* trigonal F2O6P2Ti (space group P-3), two-dimensional crystal, 1 ML: HSE06+D3 computed bandgap energy 4.96 eV
* tetragonal Al4Ir3Rh(100) (space group I4/mmm), film thickness 10.6 Å: PET-OMAD-S (machine-learned potential) surface energy per unit area 2.03 J/m^2